First-principles data

Eu2OCl3 (C2/m, No. 12)
functional: r²SCAN
ρλ figure of merit along the worst transport axis: 405 ×10⁻¹⁶ Ω m²
degree of spin polarization of the current: 100 %

YCoSi (Pnma, No. 62)
functional: r²SCAN
net spin moment: 0.00 μB/atom

TlCoFe2Cl8 (P-1, No. 2)
functional: r2SCAN+U+rVV10
mean Bader effective charge QB of Tl: 0.81 e
mean Bader effective charge QB of Co: 1.28 e
mean Bader effective charge QB of Fe: 1.49 e
mean Bader effective charge QB of Cl: -0.63 e

AcScWO6 (P-31c, No. 163)
functional: r²SCAN
splitting of the top two valence bands: 0.17 eV

Zr6PdZn (I4/mmm, No. 139)
functional: r²SCAN
orbital-resolved DOS at EF for Zr 4d (eV⁻¹ per Zr atom): 0.60
orbital-resolved DOS at EF for Pd 4d (eV⁻¹ per Pd atom): 0.12
orbital-resolved DOS at EF for Zn 3d (eV⁻¹ per Zn atom): 0.008

URh2Ge2 (I4/mmm, No. 139)
functional: r²SCAN
per-atom electron population of the occupied Ge(4s) states: 1.3
Ge 4s-band center vs. EF (occupied states): -9.75 eV
per-atom electron population of the occupied Ge(4p) states: 2.7
Ge 4p-band center vs. EF (occupied states): -3.99 eV

TbFe(CN)6·4H2O (Cmcm, No. 63)
functional: r2SCAN+rVV10
shear modulus G: 12.8 GPa
elastic modulus: 34.7 GPa
Poisson's ratio σ: 0.35
theoretical density: 2.38 g/cm^3
bulk modulus −V(∂P/∂V): 38.7 GPa
Ranganathan–Ostoja-Starzewski anisotropy index: 0.56

Au5Si (P1, No. 1)
functional: r²SCAN
remark: metallic, and in good metals electrons carry most of the heat
K/G: 4.24
longitudinal sound velocity: 3.01 km s⁻¹
transverse sound velocity: 1.27 km s⁻¹
Debye sound velocity vD: 1.44 km s⁻¹
θD: 162 K
minimum lattice thermal conductivity: 0.44 W/(m K)

Ca3BiAs (Pmmn, No. 59)
functional: r2SCAN+rVV10
size of the As NMR quadrupolar coupling CQ: 19.3 MHz
frequency of the uppermost As NQR line: 11.1 MHz

ordered Cs0.5K0.5NaTe (P4mm, No. 99)
functional: r2SCAN+rVV10 shifted to the HSE06 gap
absorption threshold for vertical transitions at α = 1 μm⁻¹: 2.84 eV
computed absorption onset energy minus bandgap: 0.10 eV
absorption threshold for vertical transitions at α = 10 μm⁻¹: 3.69 eV
α_direct at λ = 589 nm: 0.00 per μm
theoretical maximum power conversion efficiency of a 0.5 μm thick solar cell from direct absorption: 6.1 %

Cu5Si (P-62m, No. 189)
functional: r²SCAN
volume-specific absorption cross-section σ_abs/V of a small sphere in H₂O (400–700 nm): 23 μm²/μm³
volume-specific absorption cross-section σ_abs/V of a small sphere in H₂O (700–1350 nm): 3.3 μm²/μm³

Rb6MgBr8 (Fm-3m, No. 225)
functional: HSE06
computed minimum direct band gap: 5.24 eV
computed band gap in the presence of spin-orbit coupling: 5.04 eV
computed min. direct gap (incl. SOC): 5.06 eV

EuScSi2O7 (C2, No. 5)
functional: r²SCAN
Js: 0.51 T

Sc2InAlC (P4/mmm, No. 123)
functional: r²SCAN
ρλ figure of merit along the worst transport axis: 53.9 ×10⁻¹⁶ Ω m²

SrNiAlSi2 (I-4m2, No. 119)
functional: r²SCAN
volume: 17.6 A^3/atom

NiPtS4 (C2/m)
functional: r2SCAN+rVV10
ωp: 1.76 eV
rms electron group velocity at EF: 2.95 ×10⁵ m/s
bulk resistivity × electron mean free path: 49.0 ×10⁻¹⁶ Ω m²
lowest free-carrier plasma energy: 1.29 eV
ωp,max: 1.97 eV
product of bulk resistivity and mean free path (ρ0λ) along the optimal axis: 39.3 ×10⁻¹⁶ Ω m²